{"formula": "monoclinic V2MoTe6", "sg": "No. 12", "xc": "rVV10", "volume [Å³ per atom]": 26.2}
{"formula": "orthorhombic Rh3Ni", "sg": "No. 69", "xc": "HSEsol", "volume [Å³ per atom]": 12.8}
{"formula": "rhombohedral BeZn3Se4", "sg": "No. 160", "xc": "hybrid DFT (HSE06)", "volume [Å³ per atom]": 21.6}
{"formula": "monoclinic V2RuIrRh8", "sg": "No. 12", "xc": "vdW-DF-cx", "volume [Å³ per atom]": 13.5}